Simulation summary

Ce1 I2 S2 (#2) was studied in r2SCAN+rVV10, where its electron DOS effective mass equals 27 mₑ, its CB effective density of states at 300 K equals 3.4e+21 cm^-3, its energy distance from the lowest conduction band to the next equals 0.09 eV, its hole effective mass mh* equals 4.2 mₑ, its hole mass mh along the layers equals 4.8 mₑ and its density of states effective mass of holes equals 5.6 mₑ.
O4 Sr1 W1 (#36) was studied in DFT (r2SCAN), where its electron DOS effective mass equals 1.4 mₑ, its CB effective density of states at 300 K equals 4.1e+19 cm^-3, its energy distance from the lowest conduction band to the next equals 0.00 eV, its hole effective mass mh* equals 3.6 mₑ, its density of states effective mass of holes equals 12 mₑ and its effective valence band density of states (300 K) equals 1e+21 cm^-3.
Within DFT (r2SCAN), Ba2B2O5 (Immm) is found to have an electron DOS effective mass of 0.58 mₑ, a CB effective density of states at 300 K of 1.1e+19 cm^-3, an energy distance from the lowest conduction band to the next of 0.91 eV, a hole effective mass mh* of 2.0 mₑ, a density of states effective mass of holes of 2.5 mₑ and an effective valence band density of states (300 K) of 9.9e+19 cm^-3.
KTlGa2Cl8 (R-3) was studied in r2SCAN+rVV10, where its electron DOS effective mass equals 1.2 mₑ, its CB effective density of states at 300 K equals 3.2e+19 cm^-3, its energy distance from the lowest conduction band to the next equals 0.35 eV, its hole effective mass mh* equals 12 mₑ, its density of states effective mass of holes equals 19 mₑ and its effective valence band density of states (300 K) equals 2.1e+21 cm^-3.
Within DFT (r2SCAN), Mg3 P2 (#164) is found to have an electron DOS effective mass of 0.56 mₑ, a CB effective density of states at 300 K of 1e+19 cm^-3, an energy distance from the lowest conduction band to the next of 3.02 eV, a hole effective mass mh* of 0.43 mₑ, a density of states effective mass of holes of 0.77 mₑ and an effective valence band density of states (300 K) of 1.7e+19 cm^-3.
CH6N2O3 (#60) was studied in r2SCAN+rVV10, where its electron DOS effective mass equals 6.9 mₑ, its CB effective density of states at 300 K equals 4.6e+20 cm^-3, its energy distance from the lowest conduction band to the next equals 0.00 eV, its hole effective mass mh* equals 4.9 mₑ, its density of states effective mass of holes equals 11 mₑ and its effective valence band density of states (300 K) equals 9.7e+20 cm^-3.
Within DFT (r2SCAN), Ag1 F6 Pt1 (#12) is found to have an electron DOS effective mass of 7.8 mₑ, a CB effective density of states at 300 K of 5.4e+20 cm^-3, a gap to the next-higher conduction band in the same spin channel of 2.23 eV, a hole effective mass mh* of 4.1 mₑ, a density of states effective mass of holes of 4.9 mₑ and an effective valence band density of states (300 K) of 2.7e+20 cm^-3.
HgZnSe2 (Pmn21) was studied in r2SCAN+rVV10, where its electron DOS effective mass equals 0.050 mₑ, its CB effective density of states at 300 K equals 2.8e+17 cm^-3, its energy distance from the lowest conduction band to the next equals 2.13 eV, its hole effective mass mh* equals 0.49 mₑ, its density of states effective mass of holes equals 1.2 mₑ and its effective valence band density of states (300 K) equals 3.3e+19 cm^-3.
Within r2SCAN+rVV10, Cd1 Cs1 Sc1 Se3 (#11) is found to have an electron DOS effective mass of 2.2 mₑ, a CB effective density of states at 300 K of 8.5e+19 cm^-3, an energy distance from the lowest conduction band to the next of 0.17 eV, a hole effective mass mh* of 1.0 mₑ, a density of states effective mass of holes of 1.5 mₑ and an effective valence band density of states (300 K) of 4.7e+19 cm^-3.
Ag3 Bi7 S12 (#12) was studied in DFT (r2SCAN), where its electron DOS effective mass equals 0.63 mₑ, its CB effective density of states at 300 K equals 1.2e+19 cm^-3, its energy distance from the lowest conduction band to the next equals 0.02 eV, its hole effective mass mh* equals 0.59 mₑ, its density of states effective mass of holes equals 0.52 mₑ and its effective valence band density of states (300 K) equals 9.4e+18 cm^-3.
Within DFT (r2SCAN), K3 O6 Sb2 Y1 (#164) is found to have an electron DOS effective mass of 1.3 mₑ, a CB effective density of states at 300 K of 3.5e+19 cm^-3, an energy distance from the lowest conduction band to the next of 1.04 eV, a hole effective mass mh* of 1.4 mₑ, a density of states effective mass of holes of 1.3 mₑ and an effective valence band density of states (300 K) of 3.9e+19 cm^-3.
Within DFT (r2SCAN), Cu2Sc2O5 (Pna21) is found to have an electron DOS effective mass of 11 mₑ, a CB effective density of states at 300 K of 8.8e+20 cm^-3, a gap to the next-higher conduction band in the same spin channel of 0.00 eV, a hole effective mass mh* of 7.7 mₑ, a density of states effective mass of holes of 6.6 mₑ and an effective valence band density of states (300 K) of 4.3e+20 cm^-3.
K2 Pd1 Se1 Te1 (#44) was studied in r2SCAN+rVV10, where its electron DOS effective mass equals 2.2 mₑ, its CB effective density of states at 300 K equals 8.2e+19 cm^-3, its energy distance from the lowest conduction band to the next equals 2.69 eV, its hole effective mass mh* equals 0.85 mₑ, its density of states effective mass of holes equals 3.8 mₑ and its effective valence band density of states (300 K) equals 1.8e+20 cm^-3.
Within DFT (r2SCAN), Ba3 O6 W1 (#14) is found to have an electron DOS effective mass of 0.90 mₑ, a CB effective density of states at 300 K of 2.1e+19 cm^-3, an energy distance from the lowest conduction band to the next of 0.00 eV, a hole effective mass mh* of 5.2 mₑ, a density of states effective mass of holes of 10 mₑ and an effective valence band density of states (300 K) of 8.3e+20 cm^-3.
Within r2SCAN+U, double perovskite Sr2CoTeO6 is found to have an electron DOS effective mass of 0.43 mₑ, a CB effective density of states at 300 K of 7.1e+18 cm^-3, a gap to the next-higher conduction band in the same spin channel of 0.71 eV, a hole effective mass mh* of 2.9 mₑ, a density of states effective mass of holes of 2.7 mₑ and an effective valence band density of states (300 K) of 1.1e+20 cm^-3.
Within r2SCAN+rVV10, K2 Pa1 S4 Tl1 (#10) is found to have an electron DOS effective mass of 12 mₑ, a CB effective density of states at 300 K of 1e+21 cm^-3, an energy distance from the lowest conduction band to the next of 0.04 eV, a hole effective mass mh* of 0.78 mₑ, a density of states effective mass of holes of 1.0 mₑ and an effective valence band density of states (300 K) of 2.5e+19 cm^-3.